Computed values

Tetrakis(dimethylamido)hafnium adsorbed on a full inhibitor layer of (dimethylamino)trimethylsilane (bound by SiMe3(NMe2) + H* → SiC3H9* + C2H7N; 3.1 per nm²), less one molecule per cell, on OH-covered m-HfO2(-111) (terminal hydroxyls: 2.3 nm⁻², bridging hydroxyls: 2.3 nm⁻²) (A = 1.31 nm², P = 10 Pa) was studied in transition-state theory on ωB97M-V//r2SCAN+rVV10 (remark: not checked against measurements; the reference layer relaxed to a lower form; with estimated vibrations), where its common logarithm of the fraction of sites occupied by the intact molecule at equilibrium at 250 °C, disregarding reactions equals -8.1. The reaction [C5H7O2]* + RuCpEt(CO)2 → [C5H7O2]Ru(C5H5)Et(CO)* + CO (RuCpEt(CO)2 = dicarbonyl(cyclopentadienyl)(ethyl)ruthenium) at a full inhibitor layer of acetylacetone (enol) (bound by Hacac → C5H7O2* + ½ H2; 3.4 per nm²), less one molecule per cell, on pristine (100) surface of TiN (supercell area of 1.78 nm²) was studied in rev-vdW-DF2//r2SCAN+rVV10 (remark: not checked against measurements; from a constrained structure, not a true saddle; its electronic state is in doubt; other bonds change too), where its transition-state energy relative to the adsorbed state equals 3.31 eV. Within transition-state theory on r2SCAN+rVV10, the reaction [C4H9S]* + SiH(NMe2)3 → NMe2* + [C4H9S]SiH(NMe2)2 (SiH(NMe2)3 = tris(dimethylamino)silane) at a full inhibitor layer of butanethiol (bound by BuSH → C4H9S* + ½ H2; 6.1 per nm²), less one molecule per cell, on clean Cu(111) surface (A = 1.48 nm², P = 10 Pa) (remark: not checked against measurements; from a constrained structure, not a true saddle; with estimated vibrations) is found to have a log10 of the frequency factor for reaction of the adsorbed molecule in s⁻¹ at 250 °C of 12.1 and a log10 of the forward rate constant from the adsorbed state (s⁻¹) at 250 °C of -19.9. Within rev-vdW-DF2//r2SCAN+rVV10, MoCl5 adsorbed on a full inhibitor layer of benzenethiol (bound by PhSH → C6H5S* + ½ H2; 2.0 per nm²), less one molecule per cell, on clean W(110) surface (supercell area of 1.48 nm²) (remark: not checked against measurements) is found to have an E_ads of the molecule (negative = bound) of -6.40 eV. The reaction Hf(NMe2)4 → C8H23HfN4* + H* (by C-H scission; Hf(NMe2)4 = tetrakis(dimethylamido)hafnium) at a full inhibitor layer of 1,2-ethanedithiol (bound by ethanedithiol → C2H5S2* + ½ H2; 3.2 per nm²), less one molecule per cell, on clean Ru(0001) surface (A = 1.57 nm², P = 10 Pa) was studied in transition-state theory on r2SCAN+rVV10 (remark: not checked against measurements; with estimated vibrations), where its log10 of the frequency factor for reaction of the adsorbed molecule in s⁻¹ at 250 °C equals 8.6 and its log10 of the forward rate constant from the adsorbed state (s⁻¹) at 250 °C equals 2.4. The reaction O-H* + Ru(EtCp)(dmpd) → O-Ru(EtCp)* + Hdmpd (Ru(EtCp)(dmpd) = (2,4-dimethylpentadienyl)(ethylcyclopentadienyl)ruthenium) at a full inhibitor layer of (dimethylamino)trimethylsilane (bound by SiMe3(NMe2) + H* → SiC3H9* + C2H7N; 2.8 per nm²), less one molecule per cell, on amorphous SiO2 surface with an OH density of 4.1 nm⁻² (A = 1.45 nm², P = 10 Pa) was studied in transition-state theory on r2SCAN+rVV10 (remark: not checked against measurements; from a constrained structure, not a true saddle; one patch of a glass that a learned potential made; the slab has a lower form; the top may be a constrained point on the way into the layer; with estimated vibrations), where its log10 of the frequency factor for reaction of the adsorbed molecule in s⁻¹ at 250 °C equals 12.9, its log10 of the forward rate constant from the adsorbed state (s⁻¹) at 250 °C equals -3.6, its lg(k_rev/s⁻¹), T = 250 °C equals 3.0 and its log10 of the reactive sticking coefficient at 250 °C equals -16.1.